Calculated properties

RhAl5 (Pmma) / DFT (r2SCAN) / average Rh Bader charge: -4.62 e / average Al Bader charge: 0.92 e
Ca2PbAlF9 (P-1) / r²SCAN shifted to the HSE06 gap with spin–orbit coupling / long-wavelength index of refraction: 1.56 / ε_∞: 2.45 / real refractive index (589 nm): 1.58 / Δn(λ → ∞): 0.020 / birefringence at 589 nm: 0.021 / V_d: 58
MoNbKO6 (P3) / DFT (r2SCAN) / VB1–VB2 splitting: 0.00 eV
IrRuBaGe2 (I-4m2) / DFT (r2SCAN) / density of states at the Fermi level with spin-orbit coupling: 0.38 per eV per atom
CaAu7In2Si2 (C2/m) / DFT (r2SCAN) / imaginary part of the dielectric constant due to interband transitions at 3 eV: 9.9 / imaginary part of the dielectric constant due to interband transitions at 5 eV: 5.0
CdTlLiSe3 (Cm) / r²SCAN+rVV10 / energy above hull (E_hull): 5 meV per atom / E_coh per atom: 2.95 eV/atom / volumetric mass density: 5.69 g/cc / spin-orbit-corrected formation energy per atom: -0.712 eV/atom
PdSr4Ba (C2/c) / DFT (r2SCAN) / K_0: 12 GPa
IrTaY (Imma), 193Ir Mössbauer spectrum / DFT (r2SCAN) / chemical isomer shift of Ir relative to iridium metal: 1.45 mm/s
GaCaB3O7 (Cmme) / DFT (r2SCAN) / B/G: 1.65 / longitudinal sound velocity: 9.31 km s⁻¹ / transverse sound velocity: 5.39 km s⁻¹ / average speed of sound: 5.98 km s⁻¹ / Debye temperature T_D: 864 K / minimum lattice thermal conductivity: 2.6 W/(m·K)
AlPt4Ni (Cmmm) / DFT (r2SCAN) / mean atomic volume: 14.2 A^3/atom
Au2CuF6 (C2/c) / DFT (r2SCAN) / density of states effective mass for electrons: 10 mₑ / CB effective density of states at 300 K: 8e+20 cm^-3 / CB1–CB2 separation within the CBM spin channel: 0.14 eV / valence-band hole effective mass: 10 mₑ / valence band DOS mass: 13 mₑ / N_v at 300 K: 1.1e+21 cm^-3
Bi2SrS4 (Cmcm) / r²SCAN+rVV10 / Bi–S nearest-neighbor distance: 2.70 Å / Sr–S nearest-neighbor distance: 2.91 Å
ScMgRbSe3 (P2_1/m) / r²SCAN+rVV10 / principal EFG component V_zz at the Rb site: -1.77 ×10²¹ V/m² / η_Q(Rb): 0.94 / absolute value of eQV_zz/h at the rubidium nucleus: 5.72 MHz / highest-frequency Rb NQR line: 3.26 MHz / principal EFG component V_zz at the Mg site: 0.82 ×10²¹ V/m² / η_Q(Mg): 0.86
GaCo3Ti2 (P-3m1) / DFT (r2SCAN) / principal EFG component V_zz at the Ga site: 0.53 ×10²¹ V/m² / η_Q(Ga): 0.00 / absolute value of eQV_zz/h at the gallium nucleus: 2.21 MHz / highest-frequency Ga NQR line: 1.11 MHz
NaCaInBr4 (Imma) / hybrid DFT (HSE06) / computed band gap: 3.86 eV
Ir3MnZr2 (R-3m) / DFT (r2SCAN) / mean atomic volume: 16.5 A^3/atom
RaHg4F12 (Im-3m) / DFT (r2SCAN) / imaginary part of the dielectric constant due to interband transitions at 3 eV: 0.05 / imaginary part of the dielectric constant due to interband transitions at 5 eV: 2.1
Hf2IrPd (Fm-3m) / DFT (r2SCAN) / density of states at the Fermi level with spin-orbit coupling: 0.74 per eV per atom
stannite Cu2MnSnS4 (I-42m) / DFT (r2SCAN) / CBM effective mass: 0.25 mₑ
CrAgKO4 (P2_1/m) / r²SCAN shifted to the HSE06 gap / long-wavelength index of refraction: 2.01 / ε_∞: 4.03 / real refractive index (589 nm): 2.11 / Δn(λ → ∞): 0.168 / birefringence at 589 nm: 0.229 / V_d: 11
CuSrSF (P4/nmm) / DFT (r2SCAN) / principal EFG component V_zz at the Sr site: -0.046 ×10²¹ V/m² / η_Q(Sr): 0.00 / absolute value of eQV_zz/h at the strontium nucleus: 0.337 MHz / highest-frequency Sr NQR line: 0.056 MHz / principal EFG component V_zz at the Cu site: 0.46 ×10²¹ V/m² / η_Q(Cu): 0.00
Bi6Au2PtRh (P2_1/c) / r²SCAN+rVV10 / Bader volume averaged over Rh sites: 19.6 Å3 / Bader volume averaged over Pt sites: 23.9 Å3 / Bader volume averaged over Au sites: 23.8 Å3 / Bader volume averaged over Bi sites: 26.4 Å3
Al9HfSc2 (P4/mmm) / DFT (r2SCAN) / small-sphere absorption in water over the 400–700 nm range: 10 μm²/μm³ / small-sphere absorption in water over the 700–1350 nm range: 6.3 μm²/μm³
Am3BiO3 (C2/m) / DFT (r2SCAN) / magnetization: 1.49 T / spin polarization at the Fermi level: 92 %
AuPd6Cr2 (Fmmm) / DFT (r2SCAN) (remark: metallic, and in good metals electrons carry most of the heat) / B/G: 2.89 / longitudinal sound velocity: 4.56 km s⁻¹ / transverse sound velocity: 2.22 km s⁻¹ / average speed of sound: 2.49 km s⁻¹ / Debye temperature T_D: 301 K / minimum lattice thermal conductivity: 0.82 W/(m·K)
SrGa2Br6 (R3) / r²SCAN+rVV10 / CBM effective mass: 1.10 mₑ
SrCaAs2 (P-62m) / r²SCAN+rVV10 / Bader volume averaged over Sr sites: 19.8 Å3 / Bader volume averaged over Ca sites: 15.7 Å3 / Bader volume averaged over As sites: 38.9 Å3
AgPt2Y2 (P4/mbm) / DFT (r2SCAN) / bare Drude plasma energy: 3.93 eV / lowest principal unscreened plasma frequency: 3.68 eV / energy of the lowest plasmon mode: 10.33 eV / Q_LSP (−ε′/ε″) at 633 nm: 0.34 / solar energy absorption of an opaque layer: 40 % / fraction of daylight transmitted by a 10-nm-thick film: 37 %
Ga3Ti5O (P6_3/mcm) / DFT (r2SCAN) / Ti–O nearest-neighbor distance: 2.18 Å / Ti–Ga nearest-neighbor distance: 2.64 Å / minimum Ti–Ti interatomic distance: 2.64 Å
Ga3RbCl8 (C2/m) / hybrid DFT (HSE06) / computed band gap: 5.07 eV
NiCu2CsBr8 (C2/m) / r²SCAN+U+rVV10 / Cu–Br nearest-neighbor distance: 2.30 Å / Ni–Br nearest-neighbor distance: 2.52 Å / Cs–Br nearest-neighbor distance: 3.59 Å
Hf2AsPS2 (Imm2) / DFT (r2SCAN) / imaginary part of the dielectric constant due to interband transitions at 3 eV: 13 / imaginary part of the dielectric constant due to interband transitions at 5 eV: 12